Relaxed structures from a DFT study of Mg on Ga's site next to a vacancy of Ga in GaP (F-43m)

They can include metastable forms and reference structures, such as a clean host or a free molecule. Learned potentials proposed many of the starting structures, and made any amorphous part.

A periodic cell (Ga126MgP128, charge -2), relaxed in r2SCAN:
255
Lattice="-10.9039 10.9039 10.9039 10.9039 -10.9039 10.9039 10.9039 10.9039 -10.9039" pbc="T T T"
Ga 10.906 8.188 -8.179
Ga 8.188 10.93 -8.183
P 12.26 6.819 -6.816
P 9.542 9.552 -6.817
P 6.815 12.269 -6.803
Ga 10.9 5.45 -5.451
Ga 8.181 8.184 -5.456
Ga 8.143 13.585 -5.365
P 6.796 4.092 -4.082
P 9.536 6.815 -4.087
P 6.818 9.54 -4.09
P 4.091 12.274 -4.093
P 6.796 14.998 -4.054
P 9.544 12.24 -4.043
Ga 5.403 2.752 -2.707
Ga 13.642 5.447 -2.731
Ga 8.163 5.455 -2.722
Ga 5.437 8.181 -2.74
Ga 10.907 8.178 -2.728
Ga 8.174 10.882 -2.701
Ga 5.436 13.631 -2.709
Ga 2.737 16.361 -2.738
P 6.788 1.385 -1.365
P 12.257 1.37 -1.351
P 9.535 4.085 -1.372
P 14.99 4.073 -1.365
P 4.028 4.161 -1.375
P 6.794 6.813 -1.362
P 12.275 6.815 -1.369
P 4.091 9.546 -1.374
P 1.379 12.269 -1.365
P 6.813 12.267 -1.356
P 4.082 15.002 -1.351
P 9.541 9.523 -1.347
Ga 2.671 8.135 -0.101
Ga -0.017 0.04 0.017
Ga 10.895 0.008 0.008
Ga 16.362 0.011 -0.009
Ga 5.372 0.079 0.002
Ga 8.164 2.736 0
Ga 13.631 2.731 -0.001
Ga 2.516 2.936 -0.048
Ga 5.412 5.469 0.017
Ga 10.906 5.45 -0.011
Ga 8.165 8.163 0.003
Ga 5.441 10.897 -0.009
Ga 10.909 10.891 0.011
Ga 2.721 13.629 -0.001
Ga 8.174 13.627 0.008
P 3.952 1.5 1.337
P 12.266 -1.354 1.365
P 1.355 -1.344 1.36
P 6.761 -1.309 1.36
P 17.73 -1.349 1.359
P 9.53 1.375 1.366
P 15.006 1.377 1.359
P 6.796 4.097 1.36
P 12.272 4.101 1.362
P 0.952 4.5 1.442
P -0.764 6.216 1.388
P 4.044 6.833 1.363
P 9.538 6.804 1.359
P 1.366 9.495 1.354
P 6.801 9.53 1.359
P -1.357 12.241 1.36
P 4.075 12.254 1.36
P 9.54 12.26 1.364
P 1.351 14.988 1.362
P 6.806 14.994 1.365
P -1.352 17.722 1.359
Ga 5.439 -2.71 2.731
Ga 10.9 -2.717 2.73
Ga 2.705 0.04 2.718
Ga 8.162 0.013 2.731
Ga 13.64 0.016 2.717
Ga 5.412 2.747 2.718
Ga 10.906 2.739 2.721
Ga 16.389 2.747 2.711
Ga -2.569 5.365 2.729
Ga 8.168 5.45 2.725
Ga 13.647 5.467 2.721
Ga 0.087 8.021 2.729
Ga 5.426 8.168 2.721
Ga 10.906 8.169 2.721
Ga 2.705 10.871 2.711
Ga 8.169 10.888 2.715
Ga -0.015 13.612 2.721
Ga 5.435 13.619 2.717
Ga -2.717 16.353 2.721
Ga 2.712 16.354 2.721
Ga -0.064 2.799 2.764
Ga 2.653 5.516 2.763
P -4.013 6.786 4.034
P -1.334 9.465 4.034
P 6.807 -4.077 4.086
P 9.529 -1.355 4.086
P 15.006 -1.354 4.066
P 4.074 -1.335 4.081
P 1.344 1.405 4.077
P 6.787 1.378 4.081
P 12.271 1.377 4.077
P 4.047 4.107 4.077
P 9.537 4.095 4.088
P 15.008 4.095 4.081
P 6.804 6.813 4.087
P 12.273 6.819 4.094
P 4.087 9.541 4.101
P 9.539 9.53 4.078
P -4.073 12.251 4.092
P 1.357 12.252 4.081
P 6.806 12.253 4.066
P -1.367 14.987 4.094
P 4.075 14.988 4.077
P -4.078 17.72 4.078
P -1.392 4.03 4.24
P 1.422 6.844 4.24
Ga 2.724 -2.721 5.447
Ga 13.644 -2.713 5.424
Ga -0.002 0.017 5.449
Ga 10.912 0.006 5.441
Ga 16.356 0.001 5.449
Ga 8.173 2.727 5.447
Ga 13.641 2.735 5.443
Ga -5.41 5.457 5.42
Ga 5.435 5.454 5.449
Ga -2.713 8.164 5.435
Ga 8.172 8.175 5.448
Ga -0.005 10.862 5.42
Ga 5.451 10.904 5.449
Ga 10.896 10.906 5.44
Ga 2.717 13.619 5.443
Ga 8.165 13.615 5.424
Ga 5.446 16.348 5.441
Ga 10.894 -5.442 5.464
Ga 8.195 -2.743 5.472
Ga 5.46 -0.008 5.464
Ga 2.722 2.73 5.462
Ga 0.006 5.445 5.513
Ga 10.906 5.456 5.453
Ga 2.77 8.213 5.539
Ga -2.739 13.626 5.46
P 12.254 -6.802 6.821
P 4.087 -4.086 6.8
P 9.546 -4.094 6.834
P 14.996 -4.081 6.783
P 1.365 -1.353 6.812
P 6.824 -1.372 6.822
P 12.287 -1.356 6.771
P 4.091 1.361 6.819
P 9.538 1.365 6.8
P 6.805 4.086 6.812
P 12.271 4.09 6.812
P -6.794 6.818 6.799
P -1.369 6.821 6.845
P 9.541 6.819 6.817
P -4.085 9.537 6.804
P 6.815 9.538 6.814
P 1.358 9.56 6.849
P -1.366 12.246 6.799
P 4.082 12.264 6.811
P 9.533 12.263 6.783
P 1.361 14.989 6.812
P 6.808 14.972 6.771
P 1.374 4.078 6.857
P 4.116 6.812 6.861
Ga 10.791 -8.104 8.183
Ga 8.204 -5.548 8.187
Ga 13.556 -5.339 8.183
Ga 5.489 -2.773 8.191
Ga 11 -2.752 8.187
Ga 2.747 -0.015 8.192
Ga 8.225 -0.037 8.191
Ga 13.63 -0.007 8.161
Ga 0.006 2.714 8.208
Ga 5.467 2.705 8.192
Ga 10.908 2.713 8.173
Ga 2.738 5.446 8.208
Ga 8.178 5.449 8.176
Ga -2.734 5.458 8.2
Ga -5.458 8.195 8.177
Ga -0.006 8.186 8.2
Ga 5.474 8.182 8.203
Ga 10.9 8.193 8.181
Ga -2.744 10.91 8.177
Ga 2.725 10.92 8.195
Ga 8.175 10.919 8.164
Ga -0.005 13.619 8.166
Ga 5.459 13.63 8.161
P 12.195 -9.48 9.529
P 6.818 -4.178 9.494
P 4.119 -1.384 9.541
P 9.63 -1.366 9.494
P 6.836 1.333 9.541
P 9.541 4.081 9.535
P 12.271 6.82 9.532
P 4.088 9.543 9.548
P -6.837 9.568 9.539
P 9.542 9.562 9.542
P 6.81 12.265 9.53
P 9.62 -6.721 9.607
P 12.173 -4.168 9.607
P 1.376 1.347 9.557
P -1.365 4.09 9.556
P 4.105 4.076 9.557
P -4.103 6.831 9.553
P 1.362 6.817 9.556
P 6.832 6.814 9.557
P -1.38 9.555 9.553
Ga 8.221 -8.123 10.803
Ga 5.479 -5.468 10.885
Mg 8.499 -3.047 10.921
Ga 2.749 -2.736 10.904
Ga 5.53 -0.079 10.93
Ga 10.92 -0.027 10.885
Ga 2.749 2.703 10.921
Ga 8.188 2.703 10.904
Ga 5.465 5.447 10.915
Ga 10.906 5.449 10.893
Ga -5.46 5.461 10.912
Ga -0.005 5.457 10.918
Ga -8.188 8.192 10.904
Ga -2.758 8.21 10.916
Ga 2.728 8.182 10.912
Ga 8.193 8.191 10.907
P 9.523 -9.496 12.267
P 6.861 -6.818 12.258
P 4.115 -4.095 12.264
P 6.916 -1.464 12.251
P 1.375 -1.375 12.269
P 4.128 1.324 12.26
P 1.37 4.082 12.266
P 6.827 4.077 12.269
P -6.827 6.826 12.27
P -1.381 6.833 12.268
P 4.096 6.815 12.268
Ga 5.499 -2.718 13.614
Ga 2.745 -0.01 13.632
Ga 8.17 -0.048 13.614
Ga -0.001 2.724 13.632
Ga 5.461 2.707 13.632
Ga -2.735 5.456 13.634
Ga 2.728 5.453 13.632
Ga 5.468 8.186 13.619
P 4.105 -1.379 14.995
P 1.371 1.358 14.986
P -1.365 4.091 14.985
P 4.094 4.081 14.986
P 1.361 6.817 14.984
Ga 5.45 5.459 16.344
Ga 2.73 -2.713 16.364
Ga 5.447 0.005 16.358
Ga 2.702 2.75 16.364
P 1.36 -1.344 17.726
P 4.075 1.377 17.718
Ga 2.7 0.049 19.1

A periodic cell (Ga126MgP128, charge -2), relaxed in HSE06:
255
Lattice="-10.9302 10.9302 10.9302 10.9302 -10.9302 10.9302 10.9302 10.9302 -10.9302" pbc="T T T"
P 9.557 9.566 -6.859
Ga 8.211 8.202 -5.484
Ga 13.651 8.195 -5.486
Ga 5.47 10.931 -5.468
Ga 10.918 10.929 -5.49
P 4.112 6.843 -4.104
P 9.566 6.826 -4.106
P 6.842 9.564 -4.105
P 12.283 9.561 -4.113
P 4.105 12.284 -4.09
P 6.826 15.032 -4.098
Ga 5.451 2.737 -2.738
Ga 10.945 2.729 -2.731
Ga 8.2 5.464 -2.736
Ga 13.664 5.476 -2.727
Ga 5.477 8.202 -2.735
Ga 10.92 8.202 -2.736
Ga 2.74 10.921 -2.725
Ga 8.195 10.941 -2.736
Ga 5.453 13.675 -2.728
Ga 16.473 2.727 -2.617
P 6.822 1.371 -1.368
P 4.099 4.113 -1.364
P 9.567 4.096 -1.367
P 15.025 4.13 -1.359
P 1.373 6.835 -1.355
P 6.837 6.832 -1.363
P 12.285 6.841 -1.366
P 4.11 9.56 -1.356
P 9.552 9.567 -1.365
P 1.38 12.284 -1.35
P 6.826 12.305 -1.362
P 4.075 15.046 -1.365
Ga 16.45 0.103 -0.045
Ga 2.694 2.718 -0.048
Ga 8.193 2.734 -0.001
Ga 13.677 2.746 0.002
Ga 19.029 2.722 -0.03
Ga 5.465 5.47 0.005
Ga 10.926 5.469 0.005
Ga 2.745 8.193 0.017
Ga 8.195 8.198 0.009
Ga 13.646 8.208 0.007
Ga 0.032 10.917 0.032
Ga 5.474 10.93 0.014
Ga 10.914 10.927 0.012
Ga 2.738 13.663 0.017
Ga 5.459 16.387 0.011
Ga 2.68 19.145 0.006
P 9.562 1.349 1.347
P 4.067 1.365 1.344
P 4.079 17.76 1.348
P 1.257 20.514 1.258
P 15.026 1.377 1.371
P 20.403 1.413 1.361
P 1.357 4.092 1.357
P 6.828 4.101 1.376
P 12.293 4.099 1.365
P -1.355 6.835 1.373
P 4.114 6.84 1.395
P 9.561 6.833 1.377
P 1.421 9.568 1.421
P 6.839 9.566 1.385
P 12.284 9.567 1.379
P -1.35 12.284 1.38
P 4.12 12.299 1.393
P 9.561 12.294 1.387
P 1.36 15.04 1.361
P 6.833 15.022 1.384
Ga 2.65 -0.027 2.65
Ga 8.191 -0.012 2.718
Ga 13.673 0.008 2.724
Ga 19.111 0.018 2.703
Ga -0.048 2.718 2.694
Ga 5.442 2.717 2.716
Ga 10.933 2.707 2.709
Ga 16.394 2.749 2.724
Ga 2.724 5.452 2.724
Ga 8.198 5.467 2.749
Ga 13.662 5.467 2.732
Ga 0.016 8.193 2.745
Ga -2.725 10.921 2.74
Ga 0.017 13.663 2.738
Ga 2.736 16.393 2.736
Ga 0.005 19.145 2.68
Ga 5.487 8.205 2.774
Ga 10.919 8.202 2.758
Ga 2.813 10.927 2.814
Ga 8.215 10.911 2.772
Ga 5.491 13.644 2.781
P 6.821 -4.092 4.093
P 12.305 -4.076 4.084
P 4.057 -1.359 4.057
P 9.563 -1.368 4.09
P 15.042 -1.364 4.084
P 6.817 1.349 4.081
P 1.344 1.365 4.067
P 12.298 1.358 4.098
P 17.745 1.367 4.099
P -1.364 4.113 4.099
P 4.096 4.094 4.096
P 9.56 4.051 4.071
P 15.025 4.102 4.105
P -4.104 6.843 4.112
P 1.395 6.84 4.114
P 6.85 6.843 4.142
P 12.296 6.819 4.1
P -1.356 9.56 4.11
P 9.581 9.563 4.144
P -4.09 12.284 4.105
P 1.393 12.298 4.12
P -1.365 15.046 4.075
P 4.111 15.029 4.111
P 1.348 17.76 4.079
P 4.239 9.592 4.239
P 6.907 12.31 4.158
Ga 10.942 -5.437 5.45
Ga 5.44 -0.018 5.44
Ga 2.716 2.717 5.443
Ga 10.966 5.375 5.418
Ga 5.488 -5.474 5.488
Ga 8.197 -2.736 5.462
Ga 13.678 -2.724 5.454
Ga 10.934 -0.009 5.461
Ga -2.738 2.737 5.451
Ga 8.191 2.701 5.452
Ga 13.678 2.715 5.465
Ga 0.005 5.47 5.465
Ga 5.468 5.454 5.468
Ga 16.383 5.474 5.473
Ga -2.735 8.202 5.477
Ga 2.774 8.205 5.487
Ga 8.265 8.157 5.54
Ga 13.628 8.211 5.485
Ga -5.468 10.931 5.47
Ga 0.013 10.93 5.474
Ga 2.781 13.644 5.491
Ga -2.728 13.675 5.453
Ga 0.011 16.387 5.459
Ga 5.674 10.988 5.674
P 6.843 -6.837 6.844
P 12.302 -6.789 6.81
P 4.093 -4.092 6.821
P 9.565 -4.09 6.833
P 6.822 -1.366 6.823
P 12.305 -1.369 6.831
P 4.081 1.349 6.817
P -1.368 1.371 6.822
P 9.565 1.35 6.831
P 1.376 4.101 6.828
P 6.819 4.055 6.819
P 12.314 4.063 6.836
P 9.592 6.674 6.772
P -1.363 6.832 6.837
P 15.012 6.839 6.837
P -4.105 9.564 6.842
P 1.385 9.566 6.839
P 12.248 9.573 6.826
P -1.362 12.305 6.826
P -4.099 15.032 6.826
P 1.384 15.022 6.833
P 4.142 6.843 6.85
P 9.48 12.224 6.93
P 4.158 12.31 6.907
P 7.257 9.478 7.258
Ga 10.767 8.196 8.103
Ga 8.207 -5.477 8.207
Ga 13.666 -5.455 8.19
Ga 5.462 -2.736 8.197
Ga 10.938 -2.737 8.201
Ga 2.718 -0.012 8.191
Ga 8.202 -0.015 8.202
Ga -0.001 2.734 8.193
Ga 5.452 2.701 8.191
Ga 10.937 2.709 8.203
Ga 8.19 5.401 8.191
Ga -2.736 5.464 8.2
Ga 2.749 5.467 8.199
Ga 13.617 5.499 8.202
Ga -5.484 8.202 8.211
Ga 0.009 8.198 8.195
Ga -2.736 10.941 8.195
Ga 2.772 10.911 8.215
Ga 5.54 8.156 8.265
P 8.946 9.537 8.946
P 12.215 6.889 9.532
P 6.93 12.224 9.48
P 9.558 -6.851 9.558
P 6.833 -4.09 9.565
P 4.09 -1.368 9.563
P 9.582 -1.367 9.582
P 1.347 1.349 9.562
P 6.831 1.35 9.565
P -1.368 4.096 9.567
P 4.071 4.051 9.56
P 9.57 4.067 9.57
P 6.771 6.674 9.592
P -4.106 6.826 9.567
P 1.376 6.833 9.561
P -6.86 9.566 9.557
P -1.365 9.567 9.552
P 4.144 9.563 9.581
P 1.386 12.294 9.561
Mg 10.603 10.926 10.603
Ga 8.102 8.196 10.767
Ga 10.912 -5.486 10.912
Ga 5.45 -5.437 10.943
Ga 8.201 -2.737 10.938
Ga 5.461 -0.009 10.934
Ga -2.731 2.729 10.945
Ga 2.709 2.707 10.933
Ga 8.203 2.709 10.937
Ga 0.004 5.469 10.926
Ga 10.915 5.483 10.915
Ga -2.737 8.202 10.92
Ga 2.758 8.202 10.919
Ga -5.491 10.929 10.918
Ga 0.012 10.927 10.914
Ga 5.418 5.375 10.966
P 9.532 6.889 12.215
P 6.826 9.573 12.248
P 6.81 -6.789 12.302
P 4.084 -4.076 12.305
P 6.831 -1.369 12.305
P 4.098 1.358 12.298
P 1.365 4.099 12.293
P 6.836 4.063 12.315
P -1.366 6.841 12.285
P 4.1 6.819 12.296
P -4.113 9.561 12.283
P 1.379 9.567 12.284
Ga 8.202 5.499 13.617
Ga 0.007 8.208 13.646
Ga 5.485 8.211 13.628
Ga 8.189 -5.455 13.667
Ga 5.454 -2.724 13.679
Ga 2.724 0.008 13.673
Ga 0.001 2.746 13.677
Ga 5.465 2.715 13.678
Ga -2.727 5.476 13.664
Ga 2.732 5.467 13.662
Ga -5.486 8.195 13.651
P 4.084 -1.364 15.042
P 1.37 1.377 15.026
P -1.359 4.13 15.025
P 4.105 4.102 15.026
P 6.837 6.839 15.012
Ga 2.724 2.749 16.395
Ga 5.473 5.474 16.383
Ga -0.045 0.103 16.45
Ga -2.617 2.727 16.473
P 4.099 1.367 17.746
Ga -0.03 2.722 19.029
Ga 2.703 0.018 19.111
P 1.361 1.413 20.403

A periodic cell (Ga126MgP128, charge -3, net moment 1 μB), relaxed in r2SCAN:
255
Lattice="-10.9039 10.9039 10.9039 10.9039 -10.9039 10.9039 10.9039 10.9039 -10.9039" pbc="T T T"
P 9.536 9.542 -6.837
Ga 8.188 8.183 -5.47
Ga 13.63 8.169 -5.459
Ga 10.896 10.9 -5.474
Ga 8.169 13.632 -5.464
P 4.097 6.824 -4.095
P 9.542 6.812 -4.095
P 14.994 6.81 -4.091
P 6.819 9.542 -4.096
P 12.26 9.538 -4.099
P 4.084 12.263 -4.082
P 9.537 12.267 -4.098
P 6.81 14.995 -4.088
Ga 10.915 2.72 -2.721
Ga 13.634 5.45 -2.717
Ga 8.179 5.452 -2.729
Ga 5.459 8.182 -2.731
Ga 10.899 8.18 -2.729
Ga 2.725 10.899 -2.721
Ga 8.176 10.908 -2.73
Ga 5.447 13.632 -2.722
Ga 16.429 2.679 -2.633
P 4.098 4.108 -1.366
P 9.542 4.087 -1.364
P 14.994 4.098 -1.364
P 1.362 6.811 -1.361
P 6.822 6.821 -1.363
P 12.259 6.82 -1.364
P 4.092 9.538 -1.359
P 9.536 9.544 -1.363
P 1.366 12.262 -1.356
P 6.814 12.267 -1.36
P 4.083 14.994 -1.361
Ga 16.425 0.083 -0.057
Ga 2.703 2.72 -0.048
Ga 8.172 2.724 -0.005
Ga 13.646 2.732 0.003
Ga 18.987 2.697 -0.033
Ga 5.454 5.459 -0.003
Ga 10.9 5.456 0.005
Ga 16.338 5.463 0.008
Ga 2.726 8.17 0.003
Ga 8.177 8.183 0.009
Ga 13.615 8.187 0.006
Ga 0.011 10.896 0.011
Ga 5.457 10.9 0.011
Ga 10.894 10.905 0.01
Ga 2.732 13.625 0.013
Ga 5.457 16.342 0.011
Ga 2.705 19.079 0.018
P 4.065 1.361 1.347
P 1.334 20.425 1.334
P 9.538 1.354 1.352
P 14.996 1.362 1.361
P 20.362 1.423 1.383
P 1.353 4.079 1.353
P 6.81 4.086 1.361
P 12.264 4.089 1.362
P -1.361 6.811 1.362
P 4.092 6.816 1.371
P 9.539 6.817 1.37
P 1.381 9.54 1.382
P 6.819 9.542 1.377
P 12.256 9.544 1.372
P -1.356 12.262 1.366
P 4.1 12.265 1.379
P 9.539 12.264 1.378
P 1.364 14.992 1.364
P 6.819 14.981 1.375
P 4.092 17.704 1.359
Ga 2.685 -0.031 2.685
Ga 8.172 -0.006 2.718
Ga 13.639 0.01 2.717
Ga 19.066 0.021 2.7
Ga -0.049 2.72 2.703
Ga 5.432 2.713 2.711
Ga 10.902 2.716 2.715
Ga 16.35 2.737 2.716
Ga 2.712 5.439 2.712
Ga 8.169 5.451 2.73
Ga 13.621 5.459 2.731
Ga 0.003 8.17 2.726
Ga 5.454 8.178 2.747
Ga -2.721 10.899 2.725
Ga 0.013 13.625 2.732
Ga 2.735 16.346 2.736
Ga 0.018 19.079 2.706
Ga 10.885 8.192 2.753
Ga 2.761 10.892 2.762
Ga 8.183 10.898 2.764
Ga 5.478 13.605 2.765
P 12.271 -4.073 4.074
P 4.077 -1.362 4.077
P 9.539 -1.365 4.084
P 15 -1.361 4.077
P 1.347 1.361 4.065
P 6.805 1.355 4.079
P 12.264 1.359 4.088
P 17.698 1.364 4.095
P -1.367 4.108 4.098
P 4.082 4.084 4.082
P 9.536 4.067 4.072
P 14.986 4.093 4.093
P -4.095 6.824 4.097
P 1.371 6.816 4.092
P 6.821 6.814 4.098
P 12.26 6.813 4.093
P -1.359 9.538 4.093
P 9.545 9.545 4.124
P 4.144 9.556 4.144
P -4.082 12.262 4.084
P 1.379 12.265 4.1
P 6.845 12.266 4.135
P -1.361 14.994 4.083
P 4.1 14.984 4.1
P 1.359 17.704 4.093
Ga 13.639 -2.719 5.44
Ga 5.443 -0.012 5.443
Ga 10.903 -0.003 5.45
Ga 2.71 2.713 5.432
Ga 8.169 2.716 5.444
Ga 10.899 5.424 5.436
Ga 5.446 5.451 5.447
Ga -2.723 13.632 5.447
Ga 5.476 -5.476 5.476
Ga 8.18 -2.734 5.452
Ga 16.35 0.004 5.451
Ga 13.629 2.724 5.454
Ga -0.004 5.459 5.454
Ga 16.344 5.46 5.457
Ga -2.731 8.182 5.459
Ga 2.747 8.178 5.454
Ga 8.156 8.195 5.506
Ga 13.596 8.198 5.474
Ga 0.011 10.9 5.457
Ga 2.764 13.605 5.478
Ga 0.01 16.342 5.457
Ga 5.581 10.864 5.581
P 12.269 -6.784 6.794
P 9.54 -4.092 6.814
P 6.813 -1.366 6.813
P 12.269 -1.365 6.813
P 4.079 1.355 6.805
P 9.539 1.358 6.814
P 1.361 4.086 6.81
P 6.807 4.074 6.807
P 12.268 4.079 6.815
P -1.363 6.821 6.822
P 4.098 6.814 6.821
P 9.543 6.76 6.778
P 14.98 6.82 6.818
P -4.096 9.542 6.819
P 1.376 9.542 6.819
P 12.229 9.543 6.822
P -1.36 12.267 6.814
P 4.135 12.266 6.845
P -4.088 14.995 6.81
P 1.375 14.981 6.819
P 6.825 14.968 6.825
P 9.447 12.176 6.928
P 6.988 9.563 6.987
Ga 8.184 -5.481 8.184
Ga 13.63 -5.449 8.164
Ga 5.452 -2.734 8.18
Ga 10.905 -2.735 8.175
Ga 2.718 -0.007 8.172
Ga 8.179 -0.007 8.179
Ga -0.005 2.724 8.172
Ga 5.444 2.716 8.169
Ga 10.903 2.722 8.182
Ga 8.17 5.446 8.17
Ga -2.729 5.452 8.18
Ga 2.73 5.451 8.169
Ga 13.61 5.464 8.186
Ga -5.47 8.183 8.188
Ga 0.008 8.183 8.177
Ga 5.506 8.195 8.156
Ga 10.803 8.185 8.183
Ga -2.731 10.908 8.176
Ga 2.764 10.898 8.183
Ga -5.464 13.632 8.169
P 9.232 9.519 9.232
P 6.928 12.176 9.447
P 9.535 -6.844 9.535
P 6.814 -4.092 9.54
P 4.084 -1.365 9.539
P 9.546 -1.367 9.546
P 1.352 1.354 9.538
P 6.814 1.358 9.539
P -1.364 4.087 9.542
P 4.072 4.066 9.536
P 9.54 4.083 9.541
P -4.095 6.812 9.542
P 1.37 6.817 9.539
P 6.778 6.76 9.543
P 12.244 6.829 9.531
P -6.837 9.542 9.536
P -1.363 9.544 9.536
P 4.124 9.545 9.545
P -4.098 12.267 9.538
P 1.378 12.264 9.54
Mg 10.722 10.879 10.722
Ga 8.183 8.184 10.804
Ga 10.883 -5.48 10.883
Ga 8.175 -2.735 10.905
Ga 5.45 -0.003 10.903
Ga -2.721 2.72 10.915
Ga 2.714 2.716 10.902
Ga 8.182 2.722 10.903
Ga 5.436 5.424 10.899
Ga 0.005 5.456 10.9
Ga 10.902 5.463 10.902
Ga -2.729 8.18 10.899
Ga 2.752 8.192 10.885
Ga -5.474 10.9 10.896
Ga 0.01 10.905 10.894
P 9.531 6.829 12.244
P 6.822 9.543 12.229
P 6.794 -6.784 12.269
P 4.074 -4.073 12.271
P 6.813 -1.365 12.269
P 4.088 1.359 12.265
P 1.362 4.089 12.264
P 6.815 4.079 12.268
P -1.364 6.82 12.26
P 4.093 6.813 12.26
P -4.099 9.538 12.26
P 1.372 9.544 12.257
Ga 8.164 -5.449 13.63
Ga 5.439 -2.719 13.639
Ga 2.717 0.01 13.639
Ga 0.003 2.733 13.646
Ga 5.453 2.724 13.629
Ga -2.717 5.45 13.634
Ga 2.731 5.459 13.621
Ga 8.186 5.464 13.61
Ga -5.459 8.169 13.63
Ga 0.006 8.187 13.615
Ga 5.474 8.198 13.596
P 4.077 -1.361 15
P 1.361 1.362 14.996
P -1.364 4.098 14.994
P 4.093 4.093 14.986
P -4.092 6.81 14.994
P 6.818 6.82 14.98
Ga 0.008 5.463 16.338
Ga 5.457 5.46 16.344
Ga 5.451 0.004 16.35
Ga -0.057 0.083 16.425
Ga -2.633 2.679 16.429
Ga 2.716 2.737 16.35
P 4.095 1.364 17.698
Ga -0.033 2.697 18.987
Ga 2.7 0.021 19.066
P 1.383 1.423 20.363
